the chromium manganese aluminum silicide CrMn5Al2Si10 (P2, no. 3) was studied in r2SCAN, where its G-modulus equals 123 GPa and its tensile modulus equals 300 GPa. intermetallic La3Au3Bi4 (I-43d, no. 220) (temperature: 300, bands: hse06, carriers: holes, doping: 19) was studied in AMSET without the carriers' screening of phonons (r2SCAN's bands fitted to HSE06's, with spin-orbit coupling), where its AMSET thermopower at 300 K for 10¹⁹ cm⁻³ hole doping equals 418 μV/K, its AMSET-calculated p-type power factor maximized over carrier concentration at 300 K equals 81.0 μW/(cm K²), its p-type PF_max (AMSET, best axis, 300 K) equals 81.0 μW/(cm K²), its AMSET peak σS² along the most favorable axis divided by σS² along the least favorable axis at equal p-type doping and 300 K equals 1.0 and its p-type zT_max at 300 K for an assumed κ_lat equals 1.13. Within r2SCAN, for one domain at 0 K, NbBa2SbO6 (R3, no. 146) is found to have a magnitude of d33 along [001] of 64.0 pC/N. Cs2MgGeTe4 (I-42m) was studied in r2SCAN+rVV10, where its maximum directional lattice thermal conductivity at 300 K from the Boltzmann transport equation with r2SCAN equals 1.69 W m⁻¹ K⁻¹. β-Zn3P2O8 was studied in r2SCANh, where its magnetic moment per atom equals 0.0 μB/atom. Within r2SCAN, the (201) face of zirconium oxide Zr2O (Pnnm, no. 58) is found to have a work function of 3.0 eV. Within r2SCAN, cubic NiP2 (Pa-3) is found to have a crystal density of 4.98 g/cm^3, an energy relative to the most stable decomposition products of 10 meV atom⁻¹, a cohesive energy of the solid of 4.23 eV/atom and a Fermi-level density of states of 0.06 per eV per atom. As measured, it has a density of 4.7 g/cm³ (pyrite). Within rev-vdW-DF2, ScAs2S2 (R-3m, no. 166) is found to have an average volume per atom of 21 A^3/atom. Within r2SCAN, intermetallic TiFe4CoAl2 (R3m, no. 160) is found to have an E_f of -0.2 eV/atom. MoNbTiSb2Te5 (Cm, no. 8) (temperature: 600, bands: hse06, doping: 21) was studied in r2SCAN's bands fitted to HSE06's (with spin-orbit coupling), where its signed HSE06+SOC energy gap of the underlying bands (negative = overlap) equals 0.92 eV. Within r2SCAN, the (01-15) face of intermetallic Dy2Ir3Al (R-3m, no. 166) is found to have a work function of 3.7 eV. the strontium osmium rhodium boride SrOs3RhB4 (Pc, no. 7) was studied in r2SCAN, where its average volume per atom equals 13 A^3/atom. Nb3C2Se (P63/mmc, no. 194) was studied in PBEsol, where its average volume per atom equals 13 A^3/atom. Ti7ZrHg6Ba2O24 (R3, no. 146) was studied in r2SCANh, where its electronic dielectric constant equals 5.77, its frequency of the lowest Γ-point optical mode equals 59 1/cm and its wavenumber of the highest vibrational mode at the Brillouin zone center with TO–LO splitting equals 819 1/cm. Within r2SCAN, Ge3SiO8 (P3221) is found to have a G-modulus of 31 GPa and a tensile modulus of 75 GPa. Within r2SCAN, the (010) surface of Zn2GaO2N (Cmc21) is found to have a γ_surf of 1.3 J m-2. Within HSE06, BeB2S4 (Pc) is found to have a calculated direct gap Eg^dir of 3.72 eV. Within r2SCAN, the yttrium iridium oxide Y6IrO12 (R-3, no. 148) is found to have an absolute ratio of negative- to positive-Grüneisen mode contributions to thermal expansion at 300 K, calculated with r²SCAN of 0.00 % and a direction-averaged CLTE at 300 K (full QHA with r2SCAN) of 8.3 ×10⁻⁶ K⁻¹. cubic antiperovskite Sr3SbN (temperature: 300) was studied in HSE06, where its lattice thermal conductivity along the most conductive direction at 300 K from the Boltzmann transport equation with HSE06 equals 2.77 W m⁻¹ K⁻¹, its average isotopically pure lattice thermal conductivity at 300 K (BTE, HSE06) equals 2.77 W m⁻¹ K⁻¹, its four-phonon scattering fraction for heat-carrying phonons at 300 K (BTE, HSE06) equals 15.0 %, its thermal-conductivity-weighted median phonon mean free path at 300 K from HSE06 BTE calculations equals 5.8 nm, its a-axis lattice thermal conductivity at 300 K (BTE, HSE06) equals 2.77 W m⁻¹ K⁻¹ and its lattice thermal conductivity along the b axis at 300 K from the Boltzmann transport equation with HSE06 equals 2.77 W m⁻¹ K⁻¹. Within r2SCAN, CoBe8Ga (R3m) is found to have a crystal density of 3.84 g/cm^3, an energy relative to the most stable decomposition products of 91 meV atom⁻¹, a cohesive energy of the solid of 3.82 eV/atom and a Fermi-level density of states of 0.25 per eV per atom. intermetallic IrAl4 (C2/m, no. 12) (wavelength: 633, thickness: 10) was studied in r2SCAN, for the best-conducting or the mean polarisation (remark: above a zero of ε1 at 2.37 eV that is too damped to count), where its Epl of the lowest plasmon mode (best-conducting or average polarization) equals 18.43 eV. Fe3Al4Si (P4/mmm) was studied in r2SCAN with spin-orbit coupling, where its r2SCAN+SOC band gap equals 0.07 eV. the potassium silver aluminum antimonide K2AgAlSb2 (Ibam, no. 72) (temperature: 300) was studied in Boltzmann equation in r2SCAN, where its average relative linewidth ⟨Γ/ω⟩ at 300 K from the r2SCAN phonon Boltzmann equation equals 18.10 %. Within r2SCAN, Zr3HfMgY2Li2N8 (Cm, no. 8) is found to have a G-modulus of 141 GPa and a tensile modulus of 337 GPa.